[PBE0-D3(BJ)//ωB97X-D3(BJ)] EI fragmentation MnS + e⁻ → S⁺ + Mn + 2e⁻ in the gas phase (remark: not checked against measurements): thermochemical reaction threshold ΔE(0 K) = 13.62 eV
[ωB97X-D3(BJ)] gaseous CHF=CF⁺, singlet, cation of: 1,2-difluorovinyl radical (remark: a ground state's spin is unsure): shortest C–F bond length = 1.211 Å, max. C-F bond distance = 1.295 Å, distance between the C atoms = 1.298 Å, R_C–H = 1.099 Å
[r2SCAN+rVV10] 180° domain wall on the (11-20) plane in wurtzite ZnO, armchair IDB, +4% biaxial strain in the c-plane (remark: this method missed its lab check): dilation across the domain wall = 5 pm
[r2SCAN on r2SCAN+rVV10 geometries] 2H-WSe2 (P63/mmc) with Ta on 12.5% of the W sites (2.0×10²¹ cm⁻³), bulk layered crystal, periodic array of neutral dopants, at the undoped r2SCAN+rVV10 lattice, no spin-orbit coupling (remark: the same calculation in HSE06 missed its lab check): calculated energy gap change of the dopant-free host with an equal number of holes in a homogeneous neutralizing background = 0.015 eV
[transition-state theory on rev-vdW-DF2//r2SCAN+rVV10] Cl-covered Si(001)-2×1, with one P atom just under the site, reaction GeH4(g) + Cl* → H* + GeH3Cl(g) (exchange with a surface group; the two bonds swap partners) at a surface Si atom, 2.36 nm² cell (remark: not checked against measurements; a lower path may exist): log10 of the number of barrier crossings per second per free site from the gas at 1 Torr, 400 °C = -6.0, log10 of the number of barrier crossings per second per free site from the gas at 1 Torr, 600 °C = -3.7, log10 of the number of barrier crossings per second per free site from the gas at 1 Torr, 800 °C = -2.3, log10 of the number of barrier crossings per second per free site from the gas at 1 Torr, 1000 °C = -1.2
[LAK] YRhB4 (space group Pbam), r2SCAN structure, axes c < a < b: product of bulk resistivity and electron mean free path for current along a, with constant mean free path = 23.5 ×10⁻¹⁶ Ω m², resistivity–mean free path product for transport along b, constant-λ approximation = 20.6 ×10⁻¹⁶ Ω m², ρ₀λ product along c (constant mean free path approximation) = 37.7 ×10⁻¹⁶ Ω m², constant-mean-free-path ρλ (harmonic mean over the three principal axes) = 25.5 ×10⁻¹⁶ Ω m²
[RPA+rSE@PBEsol//r2SCAN+rVV10] AlCl3 adsorbed on hydroxylated monoclinic HfO2(001), with 7.6 bridging OH per nm², coverage 0.95 per nm², intact (remark: not checked against measurements; counts from the monomer, though the vapour can be largely dimers; at best metastable, as a reacted form is lower in r2SCAN+rVV10): adsorption energy (negative if bound) = -2.69 eV
[DFT (LDA)] wurtzite-type GaN with gadolinium substituted on 50% of the cation sites, unstressed single-domain crystal, disorder represented by a single Ga24Gd24N48 quasirandom cell (remark: not checked against measurements): e33 = 2.31 C/m2, e31 = -0.65 C/m2, e15 = -0.22 C/m2, thin-film piezoelectric stress constant e31,f (clamped) = -2.22 C/m2
[DFT-HSE06] an O vacancy with added N near the interface of amorphous Al2O3 on amorphous InGaZnO4, 5.1 Å into the amorphous Al2O3 from interface 2 (remark: one site in one model): net spin polarization N↑ − N↓ in charge state +3 = 0.00 μ_B, d_min of the N atom (bond to O, q = +3) = 1.423 Å, net atomic charge on the N atom from IAO population analysis, charge state +3 = -0.15 e
[rev-vdW-DF2] dissociation of adsorbed HCOO into adsorbed CO2 and H on Ru(10-11) (remark: not checked against measurements): reaction energy for separately adsorbed reactants and products = -0.07 eV
[PW6B95-D3(BJ)//ωB97X-D3(BJ)] gas-phase reaction MoCl5 + SiH(OSiH3)3 → Mo(Si(OSiH3)3)Cl4 + HCl, second reactant: a molecular model of a hydride; surface modeled: silica (remark: not checked against measurements; another of the model's groups binds in the highest saddle, which may lie too low): Δ‡H at 298 K (doublet PES, referenced to separated reactants) = 45.9 kJ/mol
[DFT-r2SCAN] amorphous oxide with a metal composition of In:Ga:Zn = 1:4:1, O atom (bonded to 1 In and 2 Ga; 2.58 Å from the defect) at an O vacancy (charge 0; the missing O was bonded to 1 In and 2 Ga; nearest metals In at 1.1 Å, Ga at 1.5 Å, Ga at 3.2 Å, Ga at 3.3 Å and Ga at 3.4 Å) (remark: not checked against measurements; a learned potential made the glass; includes a lasting rearrangement of the glass; with the core hole its sign may differ): initial-state contribution to the O 1s binding energy shift from the average over O atoms in the defect-free film = -0.07 eV, initial-state oxygen 1s core-electron binding energy minus that of the same atom without the defect = -0.32 eV
[r2SCAN-D4/SMD//B3LYP-D4] aqueous reaction in which HF breaks the Ge-Ge bond of the Ge model cluster GeH(GeH3)2-GeH3, 3 extra explicit H2O, [etchant] = 1 M, direct route, no adduct (remark: this method missed its lab check; the change with temperature is unreliable; ωB97M-V's barriers for Ge and SiGe are far above those from measured etch rates): log10 of the reaction rate per bond in 1/s from the Eyring equation at 80 °C with 1 M etchant = -12.4
[DFT-r2SCAN] ordered In0.125Al0.875N (space group Cm, monoclinic), B atom occupying an Al lattice site, ordered alloy, Wyckoff position 4b, coordinated by 4 N at an average distance of 1.89 Å: no. of unpaired e⁻ (charge +1) = 1, no. of unpaired e⁻ (charge 0) = 0.0, local magnetic moment on the B atom in charge state +1, within its PAW sphere = -0.01 μ_B
[B3LYP-D4/C-PCM] the first transition state in the aqueous cleavage of the Si-N bond of Si(NH2)3-N(CH3)SiH3 (a cluster model of SiCN) by acid hydrolysis with H3O⁺, 3 further explicit waters, etchant at 1 mol/L, associative path; at this point: Si-O forms: d(Si–N) for the bond to the leaving group = 1.716 Å, modulus of the imaginary frequency ωi = 89 cm⁻¹, internuclear distance of the nascent Si–O bond = 2.385 Å, attack angle relative to the bond to the leaving group = 87 °
[r2SCAN+rVV10] Si40O40N18C10H14 model of amorphous SiOCN with 11 at.% hydrogen, reaction Si-N + HF → Si-F + H-N of one molecule with one Si-N bond, at one 1.72 Å bond picked as typical, with the attacked Si bonded to 2 O and 2 N, and the leaving N to 3 Si at angles of 122° and 127° to the bond, at the transition state (remark: the glass is a bond-switching model; the attacked bond doesn't fully break): Bader charge on Si at the site of attack = 3.18 e, atoms-in-molecules (AIM) net charge of the leaving nitrogen = -2.15 e, Bader charge of the molecule-derived F = -0.79 e, partial charge (Bader) on the transferred H = 0.57 e